Computed values

| Compound | System | Theory | Result |
|---|---|---|---|
| corundum (aluminum(III) oxide) | Mg_Al-Y_Al associate, 0 charge state, S = 1/2, symmetry close to C1 | PBEsol on HSE06 geometries | total spin-up minus spin-down population of the Al atoms -0.01 electrons; total spin-up minus spin-down population of the Mg atoms 0.00 electrons; total spin-up minus spin-down population of the O atoms 0.99 electrons; total spin-up minus spin-down population of the Y atoms 0.01 electrons |
| aluminium nitride (AlN) | C_N-Ca_Al associate, defect charge -1, electron spin 1/2, point symmetry close to C_3v | HSE | total spin-up minus spin-down population of the Al atoms 0.05 electrons; total spin-up minus spin-down population of the C atoms 0.71 electrons; total spin-up minus spin-down population of the Ca atoms 0.09 electrons; total spin-up minus spin-down population of the N atoms 0.15 electrons |